DFT results

At the r²SCAN+rVV10 level, the reaction C5H9O2* + H2O → tBuCOOH + OH* at a full inhibitor layer of pivalic acid (bound by tBuCOOH + OH* → C5H9O2* + H2O; 3.3 per nm²) on OH-terminated amorphous HfO2 (6.7 OH nm⁻²) (A = 1.19 nm² per cell) (remark: this method missed its lab check on layers' densities and losses; a higher saddle may lie on the way; one patch of a glass that a learned potential made) shows an E_TS relative to the separated reactants of 0.16 eV. At the r²SCAN+rVV10 level, the reaction HfCl4 → HfCl3* + Cl* at a full inhibitor layer of CF3C2H4SH (bound by CF3C2H4SH → C3H4SF3* + ½ H2; 5.7 per nm²), less one molecule per cell, on bare Ru(0001) (1.57 nm² cell) (remark: not checked against measurements; the inhibitors move aside, over an unknown barrier; the reference layer relaxed to a lower form; the top may be a constrained point on the way into the layer) shows an E_TS relative to the separated reactants of 0.40 eV and a ΔE_TS, inhibited minus uninhibited surface, each at its best site of 3.21 eV.